{"formula": "RaHN", "sg": "I4mm", "case": "C(N) defect, 1 in 8", "xc": "DFT-PBEsol", "remark": "doubtful: the cell isn't fully relaxed", "ΔE_sub [eV]": 3.47}
{"formula": "Cs2SrCdAs2", "sg": "P-4m2", "case": "Rb(Cs) defect, 1 in 8", "xc": "r2SCAN+D3(BJ)", "ΔE_sub [eV]": 0.10}
{"formula": "Cu2NiZnTe4", "sg": "I-42m", "case": "Bi substituting for Te, 1 in 16", "xc": "DFT (LDA)", "remark": "doubtful: it includes the strain energy of another functional's geometry", "ΔE_sub [eV]": 1.01}
{"formula": "ZrTiSe4", "sg": "P2/m", "case": "Rh substituting for Zr, 1 in 4", "xc": "HSE06+D3(BJ)", "remark": "doubtful: it includes the strain energy of another functional's geometry", "ΔE_sub [eV]": 3.22}